Computed values

Ba2MgCd3Ge4 [C222] / DFT-PBEsol / density of states within about 0.4 eV of the Fermi energy 0.341 states/eV per atom / Hill-averaged shear modulus G_H 27.04 GPa / Hill Young's modulus E_H 69.21 GPa / frequency of the highest optical mode at Γ in the computed cell 239.0 cm-1 / mixing enthalpy with respect to I4/mmm BaMg2Ge2 and I4/mmm BaCd2Ge2 -6.635 meV atom⁻¹ / Hill-averaged Poisson ratio 0.280
HfZr2BC [C2/c] / DFT (r2SCAN) / density of states within about 0.4 eV of the Fermi energy 0.446 states/eV per atom / frequency of the highest optical mode at Γ in the computed cell 600.9 cm-1 / mixing enthalpy with respect to Immm HfZr2C2 and Immm HfZr2B2 -4.991 meV atom⁻¹
InCoCu2Sn8 [I4/mmm] / HSE12s / density of states within about 0.4 eV of the Fermi energy 0.451 states/eV per atom
VCr2Rh9 [P-3m1] / DFT (r2SCAN) / density of states within about 0.4 eV of the Fermi energy 0.913 states/eV per atom / spin polarization P close to the Fermi level 23.62 % / largest local magnetic moment (spin contribution) 2.779 μB
ordered Pd5Zn0.5Hg0.5 [C2/m] / r2SCAN+D3(BJ)-ATM+SOC / density of states within about 0.4 eV of the Fermi energy 1.104 states/eV per atom / mixing enthalpy with respect to C2/m Pd5Zn and C2/m Pd5Hg -0.011 meV atom⁻¹
Ti3Bi [P63/mmc] / DFT (LDA) / density of states within about 0.4 eV of the Fermi energy 1.407 states/eV per atom
PdIn [R-3m] / HSEsol / density of states within about 0.4 eV of the Fermi energy 0.269 states/eV per atom
Sc6CuAuIn4 [I4/mmm], +3% biaxial strain in the (001) plane / hybrid DFT (HSE06) / density of states within about 0.4 eV of the Fermi energy 0.468 states/eV per atom / strain energy 10.44 meV atom⁻¹ / average in-plane stress (tensile positive) 2.471 GPa
Nb3W2 [Fmmm] / hybrid DFT (HSE06) / density of states within about 0.4 eV of the Fermi energy 0.741 states/eV per atom
Ca4Ag3AuSb4 [Imm2] / DFT (LDA) / density of states within about 0.4 eV of the Fermi energy 0.126 states/eV per atom
La4ZrPb3O4 [I4mm] / BLYP / density of states within about 0.4 eV of the Fermi energy 0.424 states/eV per atom
Ca3MnCuO5 [Imm2] / r2SCAN+rVV10 / density of states within about 0.4 eV of the Fermi energy 0.094 states/eV per atom / spin polarization P close to the Fermi level -51.45 % / largest local magnetic moment (spin contribution) 2.937 μB / mixing enthalpy with respect to Immm Ca3Cu2O5 and Immm Ca3Mn2O5 -22.73 meV atom⁻¹
CuAg7Ge [Imm2] / hybrid DFT (HSE06) / density of states within about 0.4 eV of the Fermi energy 0.231 states/eV per atom / mixing enthalpy with respect to I4/mmm Cu8Ge and I4/mmm Ag8Ge 31.41 meV atom⁻¹
NbIr3 [Pm-3m] / HISS / density of states within about 0.4 eV of the Fermi energy 0.220 states/eV per atom
Mg2HfZr3In6 [I4mm], at 4.5 GPa / WC / density of states within about 0.4 eV of the Fermi energy 0.545 states/eV per atom
Zr2Ta2SiGe [Imma] / r2SCAN+rVV10 / density of states within about 0.4 eV of the Fermi energy 0.423 states/eV per atom
CoIrNi2Cu8 [I4/mmm] / r2SCAN+rVV10 / density of states within about 0.4 eV of the Fermi energy 0.650 states/eV per atom / largest local magnetic moment (spin contribution) 2.101 μB / mixing enthalpy with respect to P4/mmm IrNiCu4 and P4/mmm CoNiCu4 -25.61 meV atom⁻¹
Ti3Fe2In [P4/mmm] / BLYP / density of states within about 0.4 eV of the Fermi energy 0.726 states/eV per atom
Nb4Ta4SiGe3 [Amm2] / DFT-PBEsol (remark: doubtful) / density of states within about 0.4 eV of the Fermi energy 0.552 states/eV per atom
Ag3PdNi [P2/m] / DFT (LDA) / density of states within about 0.4 eV of the Fermi energy 0.760 states/eV per atom / largest local magnetic moment (spin contribution) 0.001 μB
TiMo3Si2C6 [P3m1], +1.5% uniaxial strain along [0001], other dimensions held / r2SCAN+rVV10 / density of states within about 0.4 eV of the Fermi energy 0.420 states/eV per atom
TaPt4 [I4/m] / r2SCAN+SOC / density of states within about 0.4 eV of the Fermi energy 0.877 states/eV per atom
Zr2InAs [Cm] / hybrid DFT (HSE06) / density of states within about 0.4 eV of the Fermi energy 0.401 states/eV per atom
InAl5P4Bi2 [P3m1] / DFT (r2SCAN) / density of states within about 0.4 eV of the Fermi energy 0.156 states/eV per atom
Zr3Hf2NbN6 [P3m1] / DFT-PBEsol / density of states within about 0.4 eV of the Fermi energy 0.338 states/eV per atom / Hill-averaged shear modulus G_H 159.6 GPa / Hill Young's modulus E_H 402.9 GPa / c11 482.8 GPa / c12 162.7 GPa / c13 204.2 GPa
cubic dititanium carbide / DFT (LDA) / density of states within about 0.4 eV of the Fermi energy 0.545 states/eV per atom
Ba2MgCdAu4Zn4 [C2/m], with the lattice vectors of Ba2MgInAu4Zn4 / DFT (r2SCAN) / density of states within about 0.4 eV of the Fermi energy 0.429 states/eV per atom
CaMgAu2 [C2/m] / r2SCAN+D3(BJ) / density of states within about 0.4 eV of the Fermi energy 0.418 states/eV per atom
Sn7C [P-43m] / hybrid DFT (HSE06) / density of states within about 0.4 eV of the Fermi energy 0.238 states/eV per atom
Y6AsPS4 [C2/m] / hybrid DFT (HSE06) / density of states within about 0.4 eV of the Fermi energy 0.319 states/eV per atom / mixing enthalpy with respect to P-3m1 Y3AsS2 and P-3m1 Y3PS2 0.826 meV atom⁻¹
LaYSc2Sb2 [Imma] / rSCAN / density of states within about 0.4 eV of the Fermi energy 0.902 states/eV per atom
La6ZnGaIn4 [I4/mmm] / DFT (r2SCAN) / density of states within about 0.4 eV of the Fermi energy 0.674 states/eV per atom / frequency of the highest optical mode at Γ in the computed cell 154.2 cm-1 / mixing enthalpy with respect to P4/mmm La3ZnIn2 and P4/mmm La3GaIn2 -6.538 meV atom⁻¹